DFT (PBEsol) gives magnesium oxide in P63mc, No. 186 an E_form of -2.69 eV atom⁻¹. Experiment gives MgO (Fm-3m) a formation enthalpy of -601.7 kJ/mol (298 K, coarse-crystalline).
DFT (PBEsol) predicts that AlCuZr in P-62m, No. 189 (remark: without LO-TO splitting) has a highest-frequency Γ mode without LO–TO splitting of 342 cm^-1.
DFT (PBEsol) gives Fe_Ru in CoRu2Sc3 in C2/m, No. 12 (1 in 8) a ΔE_sub of 0.98 eV.
SOGGA gives Cl_Te (site 6 of 8) in Zn5Cd3Te8 in Cm, No. 8 (1 in 24) (remark: doubtful: it includes the strain energy of another functional's geometry) a ΔE_sub of 0.21 eV.